First-principles data

PtPd14Bi in Amm2, neutral Pt-on-Pd antisite (site 7 of 7), 32-atom cell, from the pure elements; r²SCAN; defect formation energy 0.04 eV
monoclinic In₄AsSb₃ in No. 6, neutral Sb antisite on the In site (Sb(In)) (site 1 of 4), relative to the pure elements, supercell of 32 atoms; r²SCAN+rVV10 (remark: doubtful); defect formation energy 1.63 eV
triclinic AgHgF₆ in No. 2, neutral native Hg interstitial (Hgᵢ), relative to the pure elements, supercell of 32 atoms; r²SCAN (remark: doubtful: it includes the strain energy of another functional's geometry); defect formation energy -3.68 eV
monoclinic Pt₁₁In₅ in No. 10, neutral Pt antisite on the In site (Pt(In)) (next to 12 Pt), supercell of 32 atoms, under platinum-rich conditions; HSE (remark: doubtful: it includes the strain energy of another functional's geometry); defect formation energy 0.81 eV
tetragonal Zr₂BiO₂ in No. 139, neutral Zr antisite on the Bi site (Zr(Bi)), relative to the pure elements, supercell of 25 atoms; AM05 (remark: doubtful: it includes the strain energy of another functional's geometry); defect formation energy 2.62 eV
Ca3GaN in Pm-3m, neutral Ga vacancy, 35-atom cell, from the pure elements; r²SCAN; defect formation energy 0.83 eV
cubic ScPdAuZn in No. 216, neutral Sc antisite on the Pd site (Sc(Pd)), relative to the pure elements, supercell of 32 atoms; MACE-MPA-0 (machine-learned potential); defect formation energy 1.18 eV
Mg3Pb4S7 in R-3m, neutral S vacancy (site 2 of 4), 42-atom cell, from the pure elements; r²SCAN+rVV10 (remark: doubtful: it includes the strain energy of another functional's geometry); defect formation energy 2.24 eV